α-cristobalite SiO2(101) with 4.9 single silanols per nm², band of the Hf-O stretch of OH bonded to Hf (mixed with the Hf-O stretch of O bonded to Hf and Ti; Hf-O stretch of OH bonded to Hf and Ti; one mode per cell) at the reacting site after the step Hf-O-H* + TiCl4 → Hf-O-TiCl3* + HCl (earlier: HfCl4 binds at O-H and loses Cl as HCl, then H2O replaces the grafted group's Cl with OH, releasing HCl (three times)), 1.6 nm² cell by DFT (PBEsol) (remark: not checked against measurements; the product may have lower forms; less sure, as it couples to atoms that were held; rough, from few k-points) -> per-cell infrared absorption intensity summed over x and y in the surface plane 230 km/mol